DFT results

Mo2 S1 Se2 Te1 [Pm, monoclinic]; GW (G0W0@PBE); computed smallest direct gap: 1.394 eV
InAlAsP [R3m]; GW (G0W0@PBE); computed smallest direct gap: 1.527 eV
Ba2InTaO6 (barium indium tantalate) [Fm-3m, cubic]; GGA-PBEsol; computed smallest direct gap: 4.314 eV
S8 Sn1 Ti3, two-dimensional (2D) nanosheet; HSEsol; computed smallest direct gap: 0.459 eV
K5Cl4I [R-3m]; HSE; computed smallest direct gap: 4.718 eV
In4 S1 Se3 [P3m1, trigonal]; r2SCAN+D3(BJ); computed smallest direct gap: 0.943 eV
In3AlO6 [R3], +1.6% biaxial strain in the (0001) plane; revPBE; computed smallest direct gap: 1.598 eV
Ge2 S1 Te1 [Cm, monoclinic]; GW (G0W0@PBE); computed smallest direct gap: 0.578 eV
Ge3 Si5 [Pm, monoclinic], -0.8% uniaxial strain along [100]; HSEsol; computed smallest direct gap: 0.717 eV
Ag2 Ba1 O2 [I4_1/amd, tetragonal], -0.5% biaxial strain in the (110) plane; GGA-PBEsol; computed smallest direct gap: 1.841 eV
Ga2B4N3P3 [Amm2]; HSE06@PBE; computed smallest direct gap: 1.867 eV
demicheleite-(Cl) (bismuth sulfochloride) [Pnma, orthorhombic], +0.5% biaxial strain in the (001) plane; LDA; computed smallest direct gap: 1.659 eV [observed: unstrained BiSCl (SbSI type, Pnma): band gap 1.89 eV]